Relaxed structures from a DFT study of In on Al's site at the 1/2⟨110⟩ 60° dislocation in Al (Fm-3m)

They can include metastable forms and reference structures, such as a clean host or a free molecule. Learned potentials proposed many of the starting structures, and made any amorphous part.

The defect in the dipole's cell (Al629In), relaxed in PBEsol with the first 423 atoms held:
630
Lattice="43.3893 0 -0.7098 1.2841 27.7781 0.7352 0 0 8.5178" pbc="T T T"
Al 42.283 10.453 -0.291
Al 39.009 12.646 -0.262
Al 27.617 3.15 -0.191
Al 22.583 3.271 -0.233
Al 24.313 5.518 -0.17
Al 40.767 8.048 -0.192
Al 37.442 10.248 -0.186
Al 36.067 0.99 -0.058
Al 32.639 3.179 -0.118
Al 37.671 3.33 -0.068
Al 29.294 5.449 -0.14
Al 34.268 5.519 -0.109
Al 39.254 5.678 -0.104
Al 26.018 7.792 -0.125
Al 30.944 7.769 -0.119
Al 21.109 7.94 -0.125
Al 35.867 7.873 -0.133
Al 41.154 1.187 -0.003
Al 42.734 3.523 -0.03
Al 2.209 8.272 0.344
Al 3.698 10.674 0.251
Al 0.896 5.864 0.652
Al 2.873 1.386 0.794
Al 4.491 3.717 0.83
Al 39.265 24.295 0.781
Al 44.328 24.488 0.819
Al 40.845 26.63 0.753
Al 41.233 19.77 0.943
Al 42.745 22.14 0.854
Al 8.019 1.49 0.991
Al 42.991 15.171 1.014
Al 39.718 17.365 1.043
Al 18.273 1.177 1.109
Al 13.153 1.408 1.09
Al 9.747 3.768 1.118
Al 6.125 5.994 1.135
Al 41.42 12.756 1.096
Al 38.171 14.949 1.142
Al 25.104 3.194 1.203
Al 20.053 3.373 1.179
Al 14.944 3.61 1.175
Al 21.814 5.596 1.242
Al 43.195 8.152 1.166
Al 39.868 10.345 1.187
Al 36.594 12.546 1.214
Al 33.527 0.907 1.316
Al 30.129 3.143 1.265
Al 35.153 3.246 1.332
Al 26.805 5.466 1.262
Al 31.78 5.468 1.298
Al 36.758 5.592 1.316
Al 16.768 5.804 1.251
Al 41.759 5.77 1.322
Al 11.492 6.012 1.274
Al 28.48 7.762 1.299
Al 33.406 7.808 1.298
Al 23.559 7.853 1.292
Al 18.676 8.045 1.302
Al 38.322 7.954 1.264
Al 13.914 8.303 1.338
Al 35.008 10.167 1.269
Al 38.609 1.086 1.392
Al 40.196 3.424 1.367
Al 9.278 8.399 1.398
Al 15.6 10.571 1.396
Al 17.28 12.84 1.433
Al 10.841 10.766 1.463
Al 12.485 13.056 1.479
Al 14.131 15.335 1.505
Al 9.285 15.421 1.545
Al 15.8 17.611 1.541
Al 2.543 26.828 1.519
Al 4.59 8.361 1.597
Al 6.091 10.733 1.584
Al 7.673 13.087 1.55
Al 4.438 15.35 1.617
Al 1.169 17.57 1.647
Al 6.042 17.709 1.586
Al 10.927 17.733 1.557
Al 2.744 19.945 1.594
Al 12.593 20.028 1.586
Al 7.667 20.05 1.58
Al 4.342 22.299 1.57
Al 14.298 22.302 1.631
Al 9.317 22.37 1.6
Al 5.97 24.639 1.578
Al 7.621 26.969 1.622
Al 2.851 12.971 1.67
Al 16.026 24.549 1.694
Al 10.992 24.67 1.651
Al 12.698 26.944 1.728
Al 1.298 10.569 1.763
Al 17.784 26.762 1.766
Al 1.9 3.621 2.147
Al 38.295 26.529 2.14
Al 0.314 1.288 2.159
Al 3.465 5.945 2.217
Al 41.802 24.394 2.223
Al 43.389 26.731 2.198
Al 5.437 1.463 2.298
Al 43.678 19.864 2.326
Al 40.24 22.048 2.268
Al 7.12 3.751 2.441
Al 43.83 12.869 2.449
Al 42.132 17.473 2.403
Al 38.805 19.665 2.425
Al 15.714 1.298 2.523
Al 10.59 1.477 2.476
Al 42.283 10.453 2.548
Al 40.58 15.061 2.495
Al 27.617 3.15 2.649
Al 22.583 3.271 2.606
Al 17.508 3.488 2.596
Al 12.357 3.721 2.583
Al 40.767 8.048 2.648
Al 39.009 12.646 2.577
Al 32.639 3.179 2.722
Al 29.294 5.449 2.7
Al 24.312 5.518 2.669
Al 34.268 5.519 2.73
Al 19.304 5.694 2.663
Al 39.254 5.678 2.736
Al 14.176 5.92 2.684
Al 8.78 6.023 2.666
Al 26.018 7.792 2.714
Al 30.943 7.769 2.72
Al 21.109 7.94 2.714
Al 35.867 7.873 2.706
Al 16.274 8.166 2.736
Al 37.442 10.248 2.653
Al 36.067 0.99 2.781
Al 41.154 1.187 2.837
Al 37.671 3.33 2.771
Al 42.734 3.523 2.809
Al 11.592 8.408 2.785
Al 17.988 10.436 2.791
Al 13.221 10.698 2.846
Al 6.946 8.365 2.88
Al 8.466 10.761 2.934
Al 14.886 12.964 2.875
Al 10.078 13.096 2.929
Al 11.711 15.399 2.942
Al 5.264 13.044 3.023
Al 6.861 15.402 2.995
Al 3.602 17.651 3.031
Al 8.484 17.739 2.988
Al 13.367 17.689 2.969
Al 5.204 20.01 3.003
Al 15.051 19.967 3.008
Al 10.131 20.057 3.002
Al 1.852 22.226 2.984
Al 6.83 22.35 3.002
Al 11.806 22.353 3.037
Al 3.457 24.572 2.968
Al 8.481 24.676 3.034
Al 5.082 26.911 2.983
Al 3.698 10.674 3.091
Al 2.017 15.271 3.087
Al 13.506 24.626 3.097
Al 10.161 26.978 3.105
Al 2.209 8.272 3.184
Al 15.237 26.868 3.173
Al 0.896 5.864 3.491
Al 2.873 1.386 3.633
Al 39.265 24.295 3.62
Al 40.845 26.63 3.592
Al 4.491 3.717 3.669
Al 42.745 22.14 3.694
Al 44.328 24.488 3.658
Al 8.019 1.49 3.83
Al 41.233 19.77 3.782
Al 18.273 1.177 3.948
Al 13.153 1.408 3.929
Al 41.42 12.756 3.935
Al 42.991 15.171 3.853
Al 39.718 17.365 3.882
Al 25.104 3.194 4.042
Al 20.053 3.373 4.018
Al 14.944 3.61 4.014
Al 9.747 3.768 3.958
Al 6.125 5.994 3.974
Al 43.195 8.152 4.005
Al 39.868 10.345 4.027
Al 38.171 14.949 3.981
Al 30.129 3.143 4.105
Al 26.805 5.466 4.102
Al 31.78 5.468 4.137
Al 21.814 5.596 4.082
Al 16.768 5.804 4.09
Al 11.492 6.012 4.114
Al 28.48 7.762 4.138
Al 33.406 7.808 4.137
Al 23.559 7.853 4.131
Al 18.676 8.045 4.142
Al 38.322 7.954 4.104
Al 35.008 10.167 4.108
Al 36.594 12.546 4.053
Al 33.527 0.907 4.155
Al 38.609 1.086 4.231
Al 35.153 3.246 4.171
Al 40.196 3.424 4.206
Al 36.758 5.592 4.155
Al 41.759 5.77 4.161
Al 13.914 8.303 4.177
Al 9.278 8.399 4.238
Al 15.6 10.571 4.235
Al 10.841 10.766 4.302
Al 17.28 12.84 4.272
Al 12.485 13.056 4.318
Al 14.131 15.335 4.344
Al 4.59 8.361 4.436
Al 6.091 10.733 4.423
Al 7.673 13.087 4.389
Al 9.285 15.421 4.384
Al 15.8 17.611 4.38
Al 6.042 17.709 4.425
Al 10.927 17.733 4.397
Al 2.744 19.945 4.433
Al 12.593 20.028 4.425
Al 7.667 20.05 4.419
Al 4.342 22.299 4.409
Al 9.317 22.37 4.44
Al 5.97 24.639 4.417
Al 2.543 26.828 4.358
Al 2.851 12.971 4.509
Al 4.438 15.35 4.456
Al 1.169 17.57 4.487
Al 14.298 22.302 4.47
Al 16.026 24.549 4.533
Al 10.992 24.67 4.49
Al 7.621 26.969 4.461
Al 1.298 10.569 4.602
Al 17.784 26.762 4.605
Al 12.698 26.944 4.567
Al 0.314 1.288 4.998
Al 1.9 3.621 4.986
Al 38.295 26.529 4.98
Al 43.389 26.731 5.037
Al 5.437 1.463 5.137
Al 3.465 5.945 5.056
Al 40.24 22.048 5.107
Al 41.802 24.394 5.062
Al 42.132 17.473 5.243
Al 43.678 19.864 5.165
Al 10.59 1.477 5.316
Al 7.12 3.751 5.281
Al 43.83 12.869 5.289
Al 40.58 15.061 5.334
Al 38.805 19.665 5.265
Al 15.714 1.298 5.362
Al 22.583 3.271 5.445
Al 17.508 3.488 5.436
Al 12.357 3.721 5.422
Al 42.283 10.453 5.387
Al 39.009 12.646 5.417
Al 27.617 3.15 5.488
Al 29.294 5.449 5.539
Al 24.312 5.518 5.508
Al 19.304 5.694 5.502
Al 14.176 5.92 5.523
Al 8.78 6.023 5.506
Al 35.867 7.873 5.545
Al 40.767 8.048 5.487
Al 37.442 10.248 5.493
Al 36.067 0.99 5.62
Al 32.639 3.179 5.561
Al 37.671 3.33 5.61
Al 42.734 3.523 5.648
Al 34.268 5.519 5.57
Al 39.254 5.678 5.575
Al 26.018 7.792 5.553
Al 30.944 7.769 5.56
Al 21.109 7.94 5.553
Al 16.274 8.166 5.576
Al 11.592 8.408 5.624
Al 17.988 10.436 5.63
Al 41.154 1.187 5.676
Al 6.946 8.365 5.72
Al 13.221 10.698 5.685
Al 14.886 12.964 5.714
Al 8.466 10.761 5.773
Al 10.078 13.096 5.768
Al 6.861 15.402 5.835
Al 11.711 15.399 5.781
Al 8.484 17.739 5.827
Al 13.367 17.689 5.809
Al 5.204 20.01 5.842
Al 15.051 19.967 5.847
Al 10.131 20.057 5.841
Al 1.852 22.226 5.823
Al 6.83 22.35 5.841
Al 3.457 24.572 5.807
Al 5.082 26.911 5.823
Al 3.698 10.674 5.93
Al 5.264 13.044 5.863
Al 2.017 15.271 5.926
Al 3.602 17.651 5.871
Al 11.806 22.353 5.877
Al 13.506 24.626 5.936
Al 8.481 24.676 5.873
Al 10.161 26.978 5.945
Al 2.209 8.272 6.023
Al 15.237 26.868 6.012
Al 0.896 5.864 6.33
Al 40.845 26.63 6.432
Al 2.873 1.386 6.472
Al 4.491 3.717 6.508
Al 42.745 22.14 6.533
Al 39.265 24.295 6.459
Al 44.328 24.488 6.497
Al 41.233 19.77 6.622
Al 8.019 1.49 6.669
Al 42.991 15.171 6.692
Al 39.718 17.365 6.722
Al 18.273 1.177 6.787
Al 13.153 1.408 6.769
Al 9.747 3.768 6.797
Al 6.125 5.994 6.814
Al 43.195 8.152 6.845
Al 41.42 12.756 6.775
Al 38.171 14.949 6.82
Al 30.129 3.143 6.944
Al 25.104 3.194 6.882
Al 20.053 3.373 6.858
Al 14.944 3.61 6.853
Al 26.805 5.466 6.941
Al 21.814 5.596 6.921
Al 16.768 5.804 6.929
Al 38.322 7.954 6.943
Al 35.008 10.167 6.948
Al 39.868 10.345 6.866
Al 36.594 12.546 6.893
Al 33.527 0.907 6.995
Al 35.153 3.246 7.01
Al 40.196 3.424 7.046
Al 31.78 5.468 6.976
Al 36.758 5.592 6.995
Al 41.759 5.77 7
Al 11.493 6.012 6.953
Al 28.48 7.762 6.977
Al 33.406 7.808 6.976
Al 23.559 7.853 6.971
Al 18.676 8.045 6.981
Al 13.914 8.303 7.016
Al 38.609 1.086 7.071
Al 9.278 8.399 7.077
Al 15.6 10.571 7.074
Al 10.841 10.766 7.142
Al 17.28 12.84 7.112
Al 7.673 13.087 7.228
Al 12.485 13.056 7.157
Al 14.131 15.335 7.183
Al 9.285 15.421 7.223
Al 15.8 17.611 7.219
Al 10.927 17.733 7.236
Al 4.342 22.299 7.248
Al 2.543 26.828 7.197
Al 4.59 8.361 7.275
Al 6.091 10.733 7.262
Al 2.851 12.971 7.348
Al 4.438 15.35 7.295
Al 1.169 17.57 7.326
Al 6.042 17.709 7.265
Al 2.744 19.945 7.273
Al 12.593 20.028 7.264
Al 7.667 20.05 7.258
Al 14.298 22.302 7.31
Al 9.317 22.37 7.279
Al 5.97 24.639 7.256
Al 10.992 24.67 7.33
Al 7.621 26.969 7.301
Al 1.298 10.569 7.442
Al 16.026 24.549 7.372
Al 17.784 26.762 7.445
Al 12.698 26.944 7.406
Al 0.314 1.288 7.838
Al 1.9 3.621 7.826
Al 38.295 26.529 7.819
Al 3.465 5.945 7.895
Al 40.24 22.048 7.947
Al 41.802 24.394 7.901
Al 43.389 26.731 7.876
Al 5.437 1.463 7.977
Al 43.678 19.864 8.005
Al 7.12 3.751 8.12
Al 43.83 12.869 8.128
Al 42.132 17.473 8.082
Al 38.805 19.665 8.104
Al 15.714 1.298 8.202
Al 10.59 1.477 8.155
Al 40.58 15.061 8.174
Al 17.508 3.488 8.275
Al 12.357 3.721 8.262
Al 19.304 5.694 8.341
Al 8.78 6.023 8.345
Al 14.176 5.92 8.362
Al 16.274 8.166 8.415
Al 11.592 8.408 8.464
Al 17.988 10.436 8.47
Al 13.221 10.698 8.524
Al 6.946 8.365 8.559
Al 8.466 10.761 8.613
Al 14.886 12.964 8.553
Al 10.078 13.096 8.607
Al 11.711 15.399 8.621
Al 13.367 17.689 8.648
Al 3.457 24.572 8.647
Al 5.264 13.044 8.702
Al 6.861 15.402 8.674
Al 3.602 17.651 8.71
Al 8.484 17.739 8.667
Al 5.204 20.01 8.681
Al 15.051 19.967 8.687
Al 10.131 20.057 8.68
Al 1.852 22.226 8.663
Al 6.83 22.35 8.681
Al 11.806 22.353 8.716
Al 8.481 24.676 8.713
Al 5.082 26.911 8.662
Al 2.017 15.271 8.766
Al 13.506 24.626 8.776
Al 10.161 26.978 8.784
Al 15.237 26.868 8.852
Al 25.912 0.883 -0.266
Al 20.822 1.061 -0.305
Al 30.994 0.853 -0.162
Al 34.176 12.465 -0.156
Al 27.684 10.081 -0.097
Al 32.57 10.106 -0.125
Al 22.81 10.206 -0.08
Al 29.329 12.388 -0.086
Al 30.944 14.723 -0.091
Al 24.478 12.475 -0.044
Al 26.127 14.739 -0.019
Al 29.41 19.394 0.1
Al 24.625 19.518 0.166
Al 32.486 21.823 0.316
Al 27.125 21.929 0.259
Al 23.657 24.219 0.29
Al 28.89 24.086 0.354
Al 25.448 26.433 0.372
Al 30.604 26.342 0.472
Al 34.118 24.1 0.626
Al 35.738 26.432 0.665
Al 37.715 21.955 0.806
Al 23.367 0.963 1.125
Al 36.411 19.543 1.121
Al 28.452 0.847 1.195
Al 34.922 17.138 1.21
Al 25.243 10.128 1.331
Al 30.128 10.076 1.311
Al 31.754 12.409 1.303
Al 33.353 14.768 1.275
Al 20.391 10.312 1.353
Al 26.901 12.409 1.358
Al 22.07 12.583 1.392
Al 28.54 14.701 1.373
Al 23.728 14.857 1.423
Al 30.163 17.035 1.37
Al 25.397 17.133 1.446
Al 31.714 19.445 1.427
Al 18.937 15.108 1.468
Al 20.615 17.376 1.508
Al 27.023 19.454 1.561
Al 22.298 19.65 1.578
Al 17.494 19.881 1.586
Al 29.818 21.8 1.634
Al 24.436 21.915 1.624
Al 19.303 22.127 1.64
Al 26.236 24.149 1.733
Al 21.096 24.335 1.705
Al 28.024 26.359 1.83
Al 22.888 26.529 1.78
Al 31.488 24.067 1.854
Al 33.175 26.355 2
Al 35.149 21.876 2.073
Al 36.71 24.198 2.15
Al 20.822 1.061 2.535
Al 37.317 17.246 2.539
Al 25.912 0.883 2.573
Al 35.763 14.844 2.631
Al 30.992 0.851 2.677
Al 27.685 10.081 2.742
Al 32.57 10.106 2.714
Al 34.175 12.465 2.683
Al 30.949 14.714 2.749
Al 32.539 17.073 2.717
Al 34.052 19.452 2.707
Al 22.811 10.208 2.759
Al 29.33 12.383 2.753
Al 24.48 12.482 2.793
Al 19.671 12.705 2.831
Al 26.129 14.765 2.816
Al 27.778 17.05 2.824
Al 21.33 14.977 2.865
Al 16.539 15.234 2.907
Al 23.009 17.245 2.901
Al 18.215 17.504 2.946
Al 29.368 19.407 2.891
Al 24.675 19.526 2.969
Al 19.91 19.774 3
Al 27.098 21.852 3.047
Al 21.84 22.022 3.053
Al 16.795 22.225 3.058
Al 23.655 24.22 3.131
Al 18.555 24.448 3.122
Al 32.49 21.826 3.154
Al 28.86 24.068 3.194
Al 25.443 26.445 3.209
Al 20.334 26.645 3.193
Al 30.596 26.334 3.311
Al 34.122 24.102 3.465
Al 35.739 26.433 3.505
Al 37.714 21.955 3.645
Al 28.452 0.846 4.034
Al 23.367 0.962 3.967
Al 36.414 19.543 3.963
Al 31.754 12.409 4.144
Al 33.354 14.767 4.117
Al 34.924 17.137 4.052
Al 25.243 10.128 4.169
Al 30.128 10.075 4.151
Al 20.391 10.312 4.192
Al 26.901 12.412 4.192
Al 22.07 12.582 4.23
Al 28.539 14.705 4.202
Al 30.163 17.035 4.191
Al 31.711 19.442 4.241
Al 23.726 14.855 4.262
Al 18.936 15.108 4.306
Al 25.395 17.128 4.292
Al 20.613 17.375 4.345
Al 27.033 19.426 4.309
Al 22.296 19.648 4.396
Al 17.494 19.881 4.427
Al 29.816 21.796 4.471
Al 24.439 21.912 4.467
Al 19.303 22.127 4.478
Al 26.225 24.163 4.549
Al 21.096 24.335 4.546
Al 22.887 26.529 4.619
Al 31.491 24.065 4.692
Al 28.024 26.36 4.669
Al 33.176 26.355 4.838
Al 35.148 21.873 4.912
Al 36.71 24.197 4.99
Al 25.912 0.883 5.413
Al 20.822 1.061 5.374
Al 37.317 17.246 5.379
Al 30.994 0.853 5.517
Al 34.175 12.465 5.523
Al 35.763 14.844 5.471
Al 34.041 19.452 5.548
Al 27.684 10.082 5.58
Al 32.571 10.106 5.554
Al 22.811 10.206 5.598
Al 29.328 12.389 5.591
Al 24.478 12.477 5.631
Al 30.943 14.723 5.59
Al 27.784 17.005 5.643
Al 32.529 17.078 5.558
Al 19.671 12.704 5.67
Al 26.126 14.743 5.653
Al 21.327 14.971 5.704
Al 16.54 15.234 5.746
Al 22.995 17.231 5.739
Al 29.408 19.377 5.678
Al 18.215 17.504 5.786
Al 24.624 19.498 5.769
Al 19.917 19.773 5.84
Al 27.125 21.945 5.832
Al 21.838 22.017 5.89
Al 16.794 22.225 5.898
Al 32.489 21.821 5.992
Al 28.894 24.086 6.037
Al 23.654 24.219 5.97
Al 18.555 24.448 5.962
Al 20.333 26.645 6.032
Al 25.446 26.436 6.052
Al 30.605 26.342 6.151
Al 34.119 24.1 6.304
Al 35.738 26.432 6.344
Al 37.714 21.955 6.485
Al 23.367 0.962 6.806
Al 36.412 19.543 6.801
Al 28.451 0.848 6.874
Al 34.92 17.138 6.89
Al 25.243 10.127 7.008
Al 30.128 10.076 6.99
Al 20.39 10.311 7.031
Al 26.901 12.407 7.034
Al 31.753 12.411 6.982
Al 28.538 14.701 7.046
Al 33.352 14.769 6.956
Al 30.149 17.046 7.045
Al 22.067 12.576 7.07
Al 23.718 14.836 7.102
Al 18.937 15.109 7.146
Al 25.37 17.067 7.126
Al 31.689 19.448 7.094
Al 20.615 17.377 7.187
In 27.025 19.505 7.193
Al 22.31 19.648 7.244
Al 17.494 19.881 7.266
Al 29.83 21.786 7.308
Al 24.422 21.904 7.301
Al 19.304 22.127 7.318
Al 26.237 24.135 7.399
Al 21.096 24.334 7.385
Al 31.491 24.065 7.532
Al 28.02 26.357 7.508
Al 22.888 26.528 7.459
Al 33.176 26.355 7.678
Al 35.146 21.873 7.752
Al 36.709 24.197 7.83
Al 37.317 17.246 8.218
Al 35.763 14.844 8.309
Al 32.529 17.078 8.395
Al 34.039 19.453 8.384
Al 19.671 12.705 8.51
Al 21.328 14.973 8.545
Al 27.784 17.004 8.522
Al 16.539 15.234 8.586
Al 23 17.237 8.58
Al 18.215 17.504 8.626
Al 19.918 19.774 8.678
Al 21.838 22.017 8.731
Al 16.795 22.225 8.737
Al 18.555 24.448 8.801
Al 20.333 26.645 8.871
